r²SCAN run on polar orthorhombic HfO₂ (space group 29) with cation-site Gd at 6.25% and compensating O vacancies on 1.56% of the O sublattice, clamped to the polar phase's (001) plane at +3% biaxial strain, in its own lowest orientation, one quasi-random Hf30Gd2O63 cell (remark: not checked against measurements) finished: pseudocubic short-axis length = 4.981 angstrom, intermediate axis length of the pseudocubic unit cell = 5.201 angstrom, longest edge of the pseudocubic cell = 5.425 angstrom
GGA-PBEsol run on Al/Ta co-substituted Pca2₁ HfO₂ (Al on 6.25% of cation sites, Ta on 6.25% of cation sites), clamped to the polar phase's (001) plane at -2% biaxial strain, in its own lowest orientation, one quasi-random Hf28Al2Ta2O64 cell (remark: not checked against measurements) finished: pseudocubic short-axis length = 4.881 angstrom, intermediate axis length of the pseudocubic unit cell = 5.125 angstrom, longest edge of the pseudocubic cell = 5.242 angstrom
r²SCAN run on Hf₀.₅Zr₀.₅O₂ in space group Pca2₁ (No. 29), clamped to the polar phase's (101) plane at +3% biaxial strain, in its own lowest orientation, one quasi-random Hf16Zr16O64 cell (remark: not checked against measurements) finished: pseudocubic short-axis length = 5.083 angstrom, intermediate axis length of the pseudocubic unit cell = 5.202 angstrom, longest edge of the pseudocubic cell = 5.296 angstrom
r²SCAN+rVV10 run on monoclinic (P21/c) HfO2 with Tb on 18.8% of the cation sites and compensating vacancies on 4.69% of the O sites, stress-free, one quasi-random Hf26Tb6O61 cell (remark: not checked against measurements) finished: pseudocubic short-axis length = 5.179 angstrom, intermediate axis length of the pseudocubic unit cell = 5.206 angstrom, longest edge of the pseudocubic cell = 5.318 angstrom
r²SCAN run on Mg-Ta co-doped m-ZrO₂ (P21/c), 6.25 cat% Mg and 12.5 cat% Ta, stress-free, one quasi-random Zr26Ta4Mg2O64 cell (remark: not checked against measurements) finished: pseudocubic short-axis length = 5.121 angstrom, intermediate axis length of the pseudocubic unit cell = 5.192 angstrom, longest edge of the pseudocubic cell = 5.306 angstrom
r²SCAN+rVV10 run on polar orthorhombic Hf₀.₅Zr₀.₅O₂ (space group 29) with cation-site Mg at 6.25% and compensating O vacancies on 3.12% of the O sublattice, clamped to the polar phase's (001) plane at 0% biaxial strain, in its own lowest orientation, one quasi-random Hf15Zr15Mg2O62 cell (remark: not checked against measurements) finished: pseudocubic short-axis length = 5.045 angstrom, intermediate axis length of the pseudocubic unit cell = 5.078 angstrom, longest edge of the pseudocubic cell = 5.220 angstrom
r²SCAN run on lutetium-doped Hf₀.₅Zr₀.₅O₂, antipolar orthorhombic phase (Pbca), 6.25% of cation sites doped, 1.56% of oxygen sites vacant as compensation, clamped to the polar phase's (111) plane at -2% biaxial strain, in its own lowest orientation, one quasi-random Hf15Zr15Lu2O63 cell (remark: not checked against measurements) finished: pseudocubic short-axis length = 5.001 angstrom, intermediate axis length of the pseudocubic unit cell = 5.072 angstrom, longest edge of the pseudocubic cell = 5.219 angstrom
LDA run on monoclinic (P21/c) Hf0.5Zr0.5O2 with La on 6.25% of the cation sites and Cl on 3.12% of the anion sites, stress-free, one quasi-random Hf15Zr15La2O62Cl2 cell (remark: not checked against measurements) finished: pseudocubic short-axis length = 5.109 angstrom, intermediate axis length of the pseudocubic unit cell = 5.225 angstrom, longest edge of the pseudocubic cell = 5.248 angstrom